Calculated properties

* zinc telluride (ZnTe), Fe dopant on a Zn site (Fe$_{Zn}$): HSE06 minimum Fe–Te interatomic distance in charge state 0 2.65 Å, off-center distance of the Fe dopant, charge state 0 0.04 Å, minimum Fe–Te interatomic distance in charge state -1 2.60 Å, off-center distance of the Fe dopant, charge state -1 0.02 Å
* Fe on Mo's site in free-standing monolayer 2H-MoTe2: HSE06 (remark: such sites, shapes and spins missed their lab check) d$_{NN}$(Fe–Te), q = +2 2.65 Å, Fe Bader charge, charge state +2 0.52 e, d$_{NN}$(Fe–Te), q = +1 2.62 Å, Fe Bader charge, charge state +1 0.49 e, d$_{NN}$(Fe–Te), q = 0 2.62 Å, Fe Bader charge, charge state 0 0.53 e
* rhombohedral germanium telluride, Fe dopant on a Ge site (Fe$_{Ge}$): r2SCAN+rVV10 minimum Fe–Te interatomic distance in charge state 0 2.75 Å, off-center distance of the Fe dopant, charge state 0 0.08 Å, minimum Fe–Te interatomic distance in charge state -1 2.69 Å, off-center distance of the Fe dopant, charge state -1 0.05 Å